Calculated properties

PET-OMat-S (machine-learned potential) gives Ti5In2N3 in R-3m a Hill shear modulus of 90.09 GPa, a polycrystalline Young's modulus (Hill) of 223.9 GPa, a C11 of 261.4 GPa, a C12 of 69.36 GPa, a C13 of 100.0 GPa and a C33 of 244.5 GPa.
PBEsol0 predicts that Cu2MnSiS3Se in Cm (on the lattice of Cu2CdSiS3Se) has a calculated band gap Eg of 3.0 eV.